{"compound": "Ga3AgAs2Te2", "space_group": "P-4m2, no. 115", "method": "PET-OMAD-S (machine-learned potential)", "Hill shear modulus [GPa]": 22.78, "polycrystalline Young's modulus (Hill) [GPa]": 59.89, "single-crystal elastic constant C11 [GPa]": 88.02, "single-crystal elastic constant C12 [GPa]": 28.55, "single-crystal elastic constant C13 [GPa]": 43.07, "single-crystal elastic constant C33 [GPa]": 78.66}
{"compound": "PtNb4", "space_group": "R-3m, no. 166", "method": "PET-OMat-S (machine-learned potential)", "Hill shear modulus [GPa]": 59.21, "polycrystalline Young's modulus (Hill) [GPa]": 160.7, "single-crystal elastic constant C11 [GPa]": 263.1, "single-crystal elastic constant C12 [GPa]": 160.2, "single-crystal elastic constant C13 [GPa]": 137.2, "single-crystal elastic constant C33 [GPa]": 290.5}
{"compound": "Ti4WRu3", "space_group": "I4/mmm", "method": "SevenNet-l3i5 (machine-learned potential)", "Hill shear modulus [GPa]": 65.37, "polycrystalline Young's modulus (Hill) [GPa]": 178.4, "single-crystal elastic constant C11 [GPa]": 308.6, "single-crystal elastic constant C12 [GPa]": 175.6, "single-crystal elastic constant C13 [GPa]": 173.4, "single-crystal elastic constant C33 [GPa]": 315.0}
{"compound": "BePb3Sn2Te6", "space_group": "C2/m", "method": "PET-OMAD-S (machine-learned potential)", "Hill shear modulus [GPa]": 17.36, "polycrystalline Young's modulus (Hill) [GPa]": 44.64, "polycrystalline Poisson's ratio ν (Hill average)": 0.285, "isotropic aggregate V_P [km/s]": 2.774, "transverse elastic wave velocity in the polycrystal [km/s]": 1.520, "Debye characteristic temperature from elastic data [K]": 162.2}
{"compound": "Sr4NiPtCu2P4", "space_group": "Imm2", "method": "SevenNet-0 (machine-learned potential)", "Hill shear modulus [GPa]": 25.01, "polycrystalline Young's modulus (Hill) [GPa]": 67.42, "highest phonon frequency at q = 0 for the cell used in the calculation [cm-1]": 324.8, "mixing enthalpy with respect to P-6m2 Sr2NiCuP2 and P-6m2 Sr2PtCuP2 [meV per atom]": -10.66, "polycrystalline Poisson's ratio ν (Hill average)": 0.348, "isotropic aggregate V_P [km/s]": 4.373}
{"compound": "GaInV10", "space_group": "C2/m, no. 12", "method": "MACE-MPA-0 (machine-learned potential)", "Hill shear modulus [GPa]": 59.12, "polycrystalline Young's modulus (Hill) [GPa]": 155.9, "highest phonon frequency at q = 0 for the cell used in the calculation [cm-1]": 277.4, "mixing enthalpy with respect to Cmmm V5In and Cmmm V5Ga [meV per atom]": 14.01, "polycrystalline Poisson's ratio ν (Hill average)": 0.319, "isotropic aggregate V_P [km/s]": 5.719}
{"compound": "AuAg3Ta4Zr4", "space_group": "I4mm, no. 107", "method": "EAM (force field)", "remark": "doubtful: it relaxed to a cell whose proportions differ from the given one's by over 8%", "Hill shear modulus [GPa]": 41.61, "polycrystalline Young's modulus (Hill) [GPa]": 113.0, "highest phonon frequency at q = 0 for the cell used in the calculation [cm-1]": 180.8, "mixing enthalpy with respect to P4/nmm ZrTaAg and P4/nmm ZrTaAu [meV per atom]": -4.476, "polycrystalline Poisson's ratio ν (Hill average)": 0.358, "isotropic aggregate V_P [km/s]": 4.072}
{"compound": "HgCd3Te4", "space_group": "P-4m2, no. 115", "method": "PET-OMAD-S (machine-learned potential)", "Hill shear modulus [GPa]": 12.48, "polycrystalline Young's modulus (Hill) [GPa]": 33.91, "single-crystal elastic constant C11 [GPa]": 60.69, "single-crystal elastic constant C12 [GPa]": 24.32, "single-crystal elastic constant C13 [GPa]": 35.34, "single-crystal elastic constant C33 [GPa]": 49.23}